Calculated properties

Calculations on cation-codoped polar orthorhombic ZrO2 containing Zn (6.25% of cation sites) and Mo (6.25% of cation sites) (fully relaxed Zr28Zn2Mo2O64 supercell, one special quasi-random structure) with LDA yield a mean static dielectric constant at fixed strain of 26.9, a low-frequency dielectric constant along [100], the long axis, at constant strain of 22.7, a static relative permittivity ε_r along the b axis at constant strain of 29.2 and a static k value along the polar c axis at fixed strain of 28.8.
With r2SCAN, we obtain for P21/c Hf0.5Zr0.5O2 with N substituting on 3.12% of anion sites, charge-balanced by O vacancies at 1.56% site concentration (epitaxially strained to the (111) plane of the polar phase at +2% biaxial strain, in its own lowest-energy orientation, single Hf16Zr16O61N2 SQS) (remark: not checked against measurements) a mean static dielectric constant at fixed strain of 20.0, a clamped static out-of-plane κ for a long axis about 55° and a 2-fold axis about 55° to the film normal, the normal lying in the obtuse angle of 20.9, a direction-averaged optical permittivity of 4.91, a lowest principal low-frequency permittivity at constant strain, electronic plus ionic of 16.9, an ε_2^S (static, ε_1^S ≤ ε_2^S ≤ ε_3^S, principal values) of 21.2 and a largest principal low-frequency dielectric constant, clamped (fixed strain) of 21.9.
Calculations on HfO2, tetragonal, S.G. P42/nmc, cation sites 6.25% Mg and 6.25% Mo (fully relaxed Hf28Mg2Mo2O64 supercell, one special quasi-random structure) with r2SCAN+rVV10 (remark: this method missed its lab check; the tetragonal cell is distorted, and is tetragonal only on average) yield a mean static dielectric constant at fixed strain of 31.2, a lowest principal low-frequency permittivity at constant strain, electronic plus ionic of 20.7, an ε_2^S (static, ε_1^S ≤ ε_2^S ≤ ε_3^S, principal values) of 29.9 and a largest principal low-frequency dielectric constant, clamped (fixed strain) of 43.1.
With r2SCAN+rVV10, we obtain for tetragonal P42/nmc ZrO2 with V substituting 3.12% of the cation sites and N substituting 1.56% of the anion sites (fully relaxed Zr31VO63N supercell, one special quasi-random structure) (remark: this method missed its lab check) a mean static dielectric constant at fixed strain of 45.8, a lowest principal low-frequency permittivity at constant strain, electronic plus ionic of 19.1, an ε_2^S (static, ε_1^S ≤ ε_2^S ≤ ε_3^S, principal values) of 58.4 and a largest principal low-frequency dielectric constant, clamped (fixed strain) of 59.9.